Simulation summary

Task: estimate the PBEsol, harmonic result for tetragonal SrAu2Si2 [I4/mmm, no. 139] (element: Au).
Answer: 1D u_rms (Au, 298 K, PBEsol) 0.101 Å

Q: What does PBEsol, harmonic give for tetragonal Hf2AuBe2 [P4/mbm, no. 127] (element: Au)?
A: The 1D u_rms (Au, 298 K, PBEsol) is 0.069 Å.

Q: What does PBEsol, harmonic give for ScAuSi [P-6m2] (element: Au)?
A: The 1D u_rms (Au, 298 K, PBEsol) is 0.074 Å.